antipolar Pbca phase of Hf$_{0.5}$Zr$_{0.5}$O$_2$ with Sc and P substituted on 9.38% and 9.38% of the cation sites, respectively, relaxed lattice parameters and positions (zero stress), one Hf$_{13}$Zr$_{13}$Sc$_3$P$_3$O$_{64}$ SQS, no configurational averaging
functional: r2SCAN+rVV10
effective coordination number of P: 4.2
mean bond length around P: 1.592 Å
effective coordination number of O: 2.9
mean bond length around O: 2.019 Å

antipolar Pbca phase of Hf$_{0.5}$Zr$_{0.5}$O$_2$ with La and P substituted on 3.12% and 3.12% of the cation sites, respectively, relaxed lattice parameters and positions (zero stress), one Hf$_{15}$Zr$_{15}$LaPO$_{64}$ SQS, no configurational averaging
functional: r2SCAN+rVV10
effective coordination number of P: 3.9
mean bond length around P: 1.559 Å
effective coordination number of O: 3.2
mean bond length around O: 2.102 Å